Computed values

A Si atom (in SiH2; bonded to 2 H, and to O and Al of the surface) of reacted SiH2 (turned into H3OSi (with OH from the slab, on Al)) on OH-terminated amorphous Al2O3 (7.2 OH nm⁻²) (coverage 0.90 per nm²) was studied in PBEsol ΔSCF on r2SCAN+rVV10 geometries (remark: not checked against measurements; one small patch, and a learned potential made the glass; the surface is metastable, as it has a lower form; other products may be lower), where its Si 2p3/2 CLS relative to Si coordinated to 2 H in an isolated SiH2 molecule equals -3.00 eV.

A Si atom (in C2H6Si; bonded to 2 C, and to O of the surface) of the adsorbed product of the step O-SiMe2(NMe2)* + H → O-SiMe2* + HNMe2 (earlier: SiMe2(NMe2)2 binds at O-H and loses NMe2 as HNMe2) on α-cristobalite SiO2(101) with 4.9 single silanols per nm² (coverage 0.61 per nm²) was studied in HSE06 ΔSCF on r2SCAN+rVV10 geometries (remark: not checked against measurements; the product may have lower forms), where its ΔBE(Si 2p3/2) relative to Si bound to 2 N and 2 C in BDMADMS vapor equals 1.06 eV.

Within PBEsol ΔSCF on r2SCAN+rVV10 geometries, a Si atom (in H2ISi; bonded to 2 H and I, and to Cl of the surface) of reacted SiH2I2 (split into ClH2ISi (with Cl from the slab, with no bond to the surface) and I (on Si)) on Cl-terminated Si(100)-(2×1) (one Cl per dimer atom) (coverage 0.85 per nm²) (remark: not checked against measurements; other products may be lower) is found to have a Si 2p3/2 CLS (reference: Si bonded to 2 H and 2 I in SiH2I2 gas) of -0.51 eV.

A Si atom (in C3H9Si; bonded to 3 C, and to Ir of the surface) of reacted SiHMe3 (split into C3H9Si (on Ir) and H (on Ir)) on bare Ir(111) (coverage 0.98 per nm²) was studied in r2SCAN ΔSCF on r2SCAN+rVV10 geometries (remark: not checked against measurements; other products may be lower), where its core-level Si 2p3/2 binding-energy shift (relative to Si bonded to H and 3 C in gaseous SiHMe3, after adding the adsorbate-free surface's work function) equals -1.43 eV, its initial-state part of the Si 2p3/2 shift (relative to Si bonded to H and 3 C in gaseous SiHMe3, after adding the adsorbate-free surface's work function) equals 1.18 eV and its final-state (screening) part of the Si 2p3/2 shift (relative to Si bonded to H and 3 C in gaseous SiHMe3, after adding the adsorbate-free surface's work function) equals -2.61 eV.